Computed values

compound & system & theory & remark & result \\
\hline
the reaction SiHF3* → SiF3* + H* on Si-terminated tetragonal MoSi2(112) & - & optB88-vdW//rev-vdW-DF2 & the same calculation in rev-vdW-DF2 missed its lab check & Ea from the adsorbed reactant 0.68 eV; apparent activation energy relative to the gas-phase reactant 0.39 eV \\
splitting of surface-bound SiH3N(C(CH3)(NCH3))(CH3) into surface-bound SiH2N(C(CH3)(NCH3))(CH3) and one H adatom on the NiSi2(111) slab terminated by silicon & - & optB88-vdW//rev-vdW-DF2 & the same calculation in rev-vdW-DF2 missed its lab check; it probably has a faster way to split & Ea from the adsorbed reactant 0.20 eV; apparent activation energy relative to the gas-phase reactant -0.97 eV \\
the reaction Rh(CH2CHCH2)3* → Rh(CH2CHCH2)2* + CH2CHCH2* on Rh(111) precovered with 5.1 O per nm² & 1.57 nm² cell & r2SCAN+rVV10//rev-vdW-DF2 & the same calculation in rev-vdW-DF2 missed its lab check on clean surfaces' barriers; only an estimate, as no saddle converged; the slab's lower magnetic state isn't used & Ea from the adsorbed reactant 0.50 eV \\
the reaction RuCl(CO)2* → Ru(CO)2* + Cl* on Al-terminated RuAl(100) & - & RPBE//rev-vdW-DF2 & - & Ea from the adsorbed reactant 0.15 eV \\
dissociation of adsorbed CH3NH2 into adsorbed CH3 and NH2 on Si-terminated ZrSi2(021) (lattice parameters c < a < b) & - & r2SCAN+rVV10//rev-vdW-DF2 & the same calculation in rev-vdW-DF2 missed its lab check & Ea from the adsorbed reactant 1.35 eV; apparent activation energy relative to the gas-phase reactant 0.22 eV \\
SiH3I(ads) → SiH2I(ads) + H(ads) on the Cu(111) surface & - & RPBE//rev-vdW-DF2 & the reactant is unbound in this method, so this means little & Ea from the adsorbed reactant 0.03 eV \\
the reaction MoO2Br2* → MoOBr2* + O* on Mo(110) precovered with 10.7 Si per nm² & 1.12 nm² cell & rev-vdW-DF2 & this method missed its lab check on clean surfaces' barriers; an adsorbed state may be short-lived; the barrier may be far too high, as the path may not begin at the reactant's lowest pose; only an estimate, as no saddle converged & Ea from the adsorbed reactant 0.88 eV \\
elementary step Ti(NH3)Cl4* → Ti(NH2)Cl4* + H* at the N/Ti-terminated (100) surface of TiN & - & optB88-vdW//rev-vdW-DF2 & the same calculation in rev-vdW-DF2 missed its lab check; a much lower path may exist & Ea from the adsorbed reactant 1.77 eV \\
the reaction Ru(PhEt)* → Ru* + PhEt* on Ru(0001) & PhEt: ethylbenzene & r2SCAN+rVV10//rev-vdW-DF2 & the same calculation in rev-vdW-DF2 missed its lab check; DFT didn't follow the whole path & Ea from the adsorbed reactant 0.79 eV \\
dissociation of adsorbed CHNH to adsorbed CNH and H on Sc/Si-terminated ScSi(010) (unit cell with c < a < b) & - & rev-vdW-DF2 & this method missed its lab check & Ea from the adsorbed reactant 0.87 eV \\
reaction Ti(N(CH3)2)(Cp)* → Ti(Cp)* + N(CH3)2* on Si-terminated TiSi(210) (axes b < c < a) & - & r2SCAN+rVV10//rev-vdW-DF2 & the same calculation in rev-vdW-DF2 missed its lab check & Ea from the adsorbed reactant 1.09 eV \\
SiI2 loss from the ring (cyclo[CH(SiI2)CHCHCHCH]* → (Cp)* + SiI2*) on the Si-terminated (011) face of PtSi with axes b < a < c & - & RPBE//rev-vdW-DF2 & - & Ea from the adsorbed reactant 1.19 eV \\
decomposition of adsorbed CCCCC to adsorbed CCCC and adsorbed atomic carbon on Ni/Si-terminated NiSi(111) & - & optB88-vdW//rev-vdW-DF2 & the same calculation in rev-vdW-DF2 missed its lab check; the surface itself rearranges & Ea from the adsorbed reactant 1.95 eV \\
reaction Ir(Me-amd)(CO)2* → Ir(CH3NC(CH3)NCH2)(CO)2* + H* on Al/Ir-terminated IrAl(110) & Me-amd: N,N'-dimethylacetamidinate & r2SCAN+rVV10//rev-vdW-DF2 & the same calculation in rev-vdW-DF2 missed its lab check & Ea from the adsorbed reactant 0.59 eV; apparent activation energy relative to the gas-phase reactant -2.90 eV \\
dissociation of adsorbed CH2CHCHC into CHCHCHC* and H* on Si-terminated C54 TiSi2(111) & - & rev-vdW-DF2 & this method missed its lab check; the surface itself rearranges & Ea from the adsorbed reactant 0.84 eV \\
CH3O(ads) → HCHO(ads) + H(ads) on the Ir(211) surface & - & r2SCAN+rVV10//rev-vdW-DF2 & the same calculation in rev-vdW-DF2 missed its lab check & Ea from the adsorbed reactant 0.40 eV \\
conversion of cyclo[C(CH2CH3)(SiCl3)CHCHCHCH](ads) to EtCp(ads) and SiCl3(ads) on δ-Ni2Si(100) terminated by nickel (cell setting b < a < c) & - & rev-vdW-DF2 & this method missed its lab check; only an estimate, as no saddle converged & Ea from the adsorbed reactant 1.69 eV; apparent activation energy relative to the gas-phase reactant -0.34 eV \\
the reaction dmbd* → CH3C(CH2)C(CH2)CH2* + H* on Ru/Si-terminated CsCl-type RuSi(110) & dmbd: 2,3-dimethylbutadiene & rev-vdW-DF2 & this method missed its lab check & Ea from the adsorbed reactant 0.89 eV; apparent activation energy relative to the gas-phase reactant -0.62 eV \\
reaction Ni(CO)4* → Ni(CO)3* + CO* on Al/Ni-terminated NiAl(110) precovered with 4.3 C2H5 per nm² & 0.94 nm² cell & RPBE//rev-vdW-DF2 & the layer rearranges into a higher form than its reference, and a lower one may exist; the reactant is unbound in this method, so this means little & Ea from the adsorbed reactant 2.32 eV \\
SiO* dissociation to O* + Si* over Si-terminated Mo5Si3(110) & - & RPBE//rev-vdW-DF2 & - & Ea from the adsorbed reactant 0.33 eV; apparent activation energy relative to the gas-phase reactant -1.33 eV \\
reaction Mo(NH2)* → Mo* + NH2* on Mo/N-terminated β-Mo2N(001) & - & rev-vdW-DF2 & this method missed its lab check & Ea from the adsorbed reactant 0.76 eV \\
reaction Cu(iPr-amd)* → Cu* + iPr-amd* on Al-terminated θ-CuAl2(001) precovered with 21.9 Cu per nm² & 1.83 nm² cell, iPr-amd: N,N'-diisopropylacetamidinate & r2SCAN+rVV10//rev-vdW-DF2 & the same calculation in rev-vdW-DF2 missed its lab check on clean surfaces' barriers; the surface itself rearranges; the layer rearranges into a lower form than its reference; the saddle has no imaginary mode on a rigid slab; counts from the reactant's rearranged layer; the layer is metastable & Ea from the adsorbed reactant 0.19 eV \\
elementary step CH3CHCH* → CH3CHC* + H* at the Al/Co-terminated (110) surface of CoAl & - & r2SCAN+rVV10//rev-vdW-DF2 & the same calculation in rev-vdW-DF2 missed its lab check; the slab's lower magnetic state isn't used & Ea from the adsorbed reactant 0.38 eV \\
F atom transfer from adsorbed SiF3CH3 to the Si-terminated CoSi2(111) surface, leaving SiF2CH3* & - & optB88-vdW//rev-vdW-DF2 & the same calculation in rev-vdW-DF2 missed its lab check & Ea from the adsorbed reactant 1.17 eV; apparent activation energy relative to the gas-phase reactant 0.81 eV \\
decomposition of surface-bound CN to atomic C and N on the aluminum-terminated (110) facet of Al3Ti & - & rev-vdW-DF2 & this method missed its lab check & Ea from the adsorbed reactant 1.00 eV \\
the reaction CH3CC* → CH2CC* + H* on Al/Rh-terminated RhAl(110) & - & optB88-vdW//rev-vdW-DF2 & the same calculation in rev-vdW-DF2 missed its lab check & Ea from the adsorbed reactant 1.27 eV \\
SiF3N(CH3)2* -> SiF2N(CH3)2* + F* on IrSi(011) with Si termination, in the b < a < c setting & - & rev-vdW-DF2 & this method missed its lab check; the saddle is mainly another motion than the bond's breaking & Ea from the adsorbed reactant 0.16 eV; apparent activation energy relative to the gas-phase reactant -0.81 eV \\
elementary step SiH3* → SiH2* + H* at the Co/Si-terminated (100) surface of CoSi & - & RPBE//rev-vdW-DF2 & - & Ea from the adsorbed reactant 0.18 eV \\
the reaction SiN* → N* + Si* on Si-terminated NbSi2(10-12) & - & RPBE//rev-vdW-DF2 & - & Ea from the adsorbed reactant 1.03 eV \\
elementary step N2H4* → NH2NH* + H* on the N-terminated (10-11) surface of ε-phase TaN & - & optB88-vdW//rev-vdW-DF2 & the same calculation in rev-vdW-DF2 missed its lab check & Ea from the adsorbed reactant 0.53 eV; apparent activation energy relative to the gas-phase reactant -1.52 eV \\
surface step Al(acac)I2(ads) → Al(acac)I(ads) + I(ads) on Al3Sc(111) (Al/Sc termination) & acac: acetylacetonate & r2SCAN+rVV10//rev-vdW-DF2 & the same calculation in rev-vdW-DF2 missed its lab check & Ea from the adsorbed reactant 0.18 eV; apparent activation energy relative to the gas-phase reactant -2.11 eV \\
detachment of the C(CHCH3)CHCHCHCH ring from Co(cyclo[C(CHCH3)CHCHCHCH])* on Co(0001), with both the ring and Co remaining adsorbed & - & rev-vdW-DF2 & this method missed its lab check & Ea from the adsorbed reactant 0.20 eV \\